Calculated properties

thortveitite (scandium pyrosilicate), under 7.5 GPa
functional: HSE
maximum distance from Si to its first-shell neighbors: 1.620 Å
ΔV/V0: -4.006 %

H8Co3P2O12 (P21/c)
functional: r²SCAN
computed energy band gap: 1.62 eV

CrWN2 (Cm)
functional: PBEsol+DMFT
largest paramagnetic-state d-shell local moment at long times: 2.395 μB
largest unscreened (instantaneous) d-shell local moment: 2.822 μB

Mn3Pd4In (I4/mmm)
functional: MACE-MPA-0 (machine-learned potential)
remark: not the ground state
cell volume per atom: 15.8 Å³/atom

Cu2Ag7 (P-31m)
functional: AM05
average DOS within approximately ±0.2 eV of the Fermi level: 0.238 states/eV per atom

ScNiCr2O6 (R3)
functional: r²SCAN
remark: not the ground state
cell volume per atom: 10.0 Å³/atom

Ca5Bi2O2 (P4/mmm), +3.6% biaxial strain in the (001) plane, other dimensions held
functional: evGW0@r2SCAN
computed direct band gap: 2.393 eV
median energy of optical excitations: 5.204 eV

Nb3Mo5 (P4/mmm)
functional: PET-OMAD-S (machine-learned potential)
ΔHf: -0.11 eV/atom